compound; symmetry; functional; isotropic shear modulus μ (Hill approximation) [GPa]; E_Hill [GPa]; elastic stiffness constant C11 [GPa]; elastic stiffness constant C12 [GPa]; elastic stiffness constant C13 [GPa]; elastic stiffness constant C33 [GPa]
tetragonal HfNbC2; P4/mmm; PET-OMat-S (machine-learned potential); 178.0; 434.2; 488.5; 169.8; 112.0; 555.4
CdZnO2; P-4m2; PET-OMAD-S (machine-learned potential); 24.37; 68.53; 166.7; 80.64; 115.0; 144.0